{"formula": "Y2Ga2Sn", "sg": "P4/mbm, #127", "xc": "r²SCAN", "absorption cross section per unit volume of a small sphere in water from 400 to 700 nm [μm²/μm³]": 14, "absorption cross section per unit volume of a small sphere in water from 700 to 1350 nm [μm²/μm³]": 4.7}
{"formula": "La3MgAg2", "sg": "P4/mmm, #123", "xc": "r²SCAN", "absorption cross section per unit volume of a small sphere in water from 400 to 700 nm [μm²/μm³]": 25, "absorption cross section per unit volume of a small sphere in water from 700 to 1350 nm [μm²/μm³]": 6.2}
{"formula": "Y2AgSb4", "sg": "P-4m2", "xc": "r2SCAN+rVV10", "absorption cross section per unit volume of a small sphere in water from 400 to 700 nm [μm²/μm³]": 18, "absorption cross section per unit volume of a small sphere in water from 700 to 1350 nm [μm²/μm³]": 6.4}
{"formula": "Rh2CrGa", "sg": "P4/mmm", "xc": "r²SCAN", "absorption cross section per unit volume of a small sphere in water from 400 to 700 nm [μm²/μm³]": 13, "absorption cross section per unit volume of a small sphere in water from 700 to 1350 nm [μm²/μm³]": 4.7}
{"formula": "Y3Al11", "sg": "Immm", "xc": "r²SCAN", "absorption cross section per unit volume of a small sphere in water from 400 to 700 nm [μm²/μm³]": 9.9, "absorption cross section per unit volume of a small sphere in water from 700 to 1350 nm [μm²/μm³]": 3.5}
{"formula": "Ni2Au2In", "sg": "P4/mbm", "xc": "r²SCAN", "absorption cross section per unit volume of a small sphere in water from 400 to 700 nm [μm²/μm³]": 14, "absorption cross section per unit volume of a small sphere in water from 700 to 1350 nm [μm²/μm³]": 4.8}
{"formula": "NbPt6In", "sg": "P4/mmm, #123", "xc": "r²SCAN", "absorption cross section per unit volume of a small sphere in water from 400 to 700 nm [μm²/μm³]": 7.8, "absorption cross section per unit volume of a small sphere in water from 700 to 1350 nm [μm²/μm³]": 2.3}
{"formula": "La8PtSn2", "sg": "C2/m, #12", "xc": "r²SCAN", "absorption cross section per unit volume of a small sphere in water from 400 to 700 nm [μm²/μm³]": 18, "absorption cross section per unit volume of a small sphere in water from 700 to 1350 nm [μm²/μm³]": 4.9}
{"formula": "Y4NiRh3", "sg": "Pmmm, #47", "xc": "r²SCAN", "absorption cross section per unit volume of a small sphere in water from 400 to 700 nm [μm²/μm³]": 23, "absorption cross section per unit volume of a small sphere in water from 700 to 1350 nm [μm²/μm³]": 6.3}
{"formula": "TiVP2", "sg": "P-3m1, #164", "xc": "r²SCAN", "absorption cross section per unit volume of a small sphere in water from 400 to 700 nm [μm²/μm³]": 15, "absorption cross section per unit volume of a small sphere in water from 700 to 1350 nm [μm²/μm³]": 6.0}
{"formula": "La2Au6Si3", "sg": "P-62m, #189", "xc": "r²SCAN", "absorption cross section per unit volume of a small sphere in water from 400 to 700 nm [μm²/μm³]": 19, "absorption cross section per unit volume of a small sphere in water from 700 to 1350 nm [μm²/μm³]": 5.9}
{"formula": "SmIrGe2", "sg": "Immm", "xc": "r²SCAN", "absorption cross section per unit volume of a small sphere in water from 400 to 700 nm [μm²/μm³]": 12, "absorption cross section per unit volume of a small sphere in water from 700 to 1350 nm [μm²/μm³]": 7.1}